First-principles data

r2SCAN+U predicts that vanadium dioxide(R) has a valence-band effective DOS at 300 K of 3.8e+20 cm^-3, a VB1–VB2 splitting in the spin channel of the VBM of 0.00 eV and an energy distance to the opposite-spin VBM of 0.72 eV.
r²SCAN predicts that BCFe2Zr [Cmcm, orthorhombic] has an average Bader charge of Zr of 1.92 e, an average Bader charge of Fe of 0.32 e, an average Bader charge of B of -0.89 e and an average Bader charge of C of -1.67 e.
r2SCAN+rVV10 gives Ag3HfKS4 [P-43m, cubic] a density-of-states mass of conduction electrons of 0.34 mₑ, a conduction band effective density of states N_c at 300 K of 5e+18 cm^-3, an energy separation between the two lowest conduction bands of 1.27 eV, an effective mass (holes) of 0.90 mₑ, a hole density-of-states effective mass of 2.2 mₑ and a valence-band effective DOS at 300 K of 8.1e+19 cm^-3.
r²SCAN gives Sc4C2P [Cmcm] a principal EFG component V_zz at the C site of 0.38 ×10²¹ V/m², an asymmetry parameter of the electric field gradient at C of 0.86, a principal EFG component V_zz at the P site of -3.25 ×10²¹ V/m² and an asymmetry parameter of the electric field gradient at P of 0.35.
r2SCAN+rVV10 gives Cl5CuGeTl2 [Cmc21, orthorhombic] a computed direct band gap with SOC of 1.45 eV.
r²SCAN predicts that RhPt2Zn6 [C2/m] has an imaginary part of the dielectric constant due to interband transitions at 3 eV of 12 and an imaginary part of the dielectric constant due to interband transitions at 5 eV of 8.5.
r²SCAN gives Hf2Ni6Pt [C2/m, monoclinic] a computed bandgap energy of 0.00 eV.
r²SCAN predicts that MoTa4 [I4/mmm, tetragonal] has an imaginary part of the dielectric constant due to interband transitions at 3 eV of 18 and an imaginary part of the dielectric constant due to interband transitions at 5 eV of 16.
r2SCAN+rVV10 shifted to the HSE06 gap predicts that Ag2Br4NaRb [I222, orthorhombic] has a long-wavelength refractive index of 1.87, a high-frequency dielectric constant ε_∞ of 3.51, a refractive index at 589 nm of 1.93, a birefringence in the long-wavelength limit of 0.116, an optical birefringence at 589 nm of 0.127 and a threshold energy for direct absorption of 1 per micrometer of 3.60 eV.
r²SCAN predicts that Fe4Ir2GaSi [P-4m2] has a magnetic moment at the Ir site of 0.33 Bohr magnetons, a magnetic moment at the Ga site of -0.05 Bohr magnetons and a magnetic moment at the Si site of -0.05 Bohr magnetons.
r²SCAN predicts that Al2O9Sr3Zr [P-3m1, trigonal] (remark: metallic, and in good metals electrons carry most of the heat) has a K/G of 1.91, a longitudinal sound velocity of 7.33 km s⁻¹, a speed of sound (transverse waves) of 4.07 km s⁻¹, an average sound velocity of 4.53 km s⁻¹, a Debye temperature of 590 K and an amorphous limit of the lattice thermal conductivity of 1.6 W/m·K.
r2SCAN+rVV10 predicts that BiCa4NSb [I4mm, tetragonal] has an average volume of calcium atoms by Bader partitioning of 14.5 Å3, an average volume of bismuth atoms by Bader partitioning of 53.6 Å3, an average volume of antimony atoms by Bader partitioning of 52.8 Å3 and an average volume of nitrogen atoms by Bader partitioning of 19.0 Å3.
r2SCAN+rVV10 gives La6PSe5 [C2/m, monoclinic] an imaginary part of the dielectric constant due to interband transitions at 3 eV of 3.2 and an imaginary part of the dielectric constant due to interband transitions at 5 eV of 6.9.
r²SCAN predicts that Fe2Rh9Zn [P4/mmm, tetragonal] has a NN Fe–Rh separation of 2.64 Å, a d_NN(Rh–Rh) of 2.66 Å and a NN Rh–Zn separation of 2.67 Å.
r²SCAN predicts that B2RuSc [Pnma, orthorhombic] has a ΔE_f of -0.76 eV per atom.
r²SCAN gives Ge4La3Zn2 [C2/m, monoclinic] an imaginary part of the dielectric constant due to interband transitions at 3 eV of 19 and an imaginary part of the dielectric constant due to interband transitions at 5 eV of 8.4.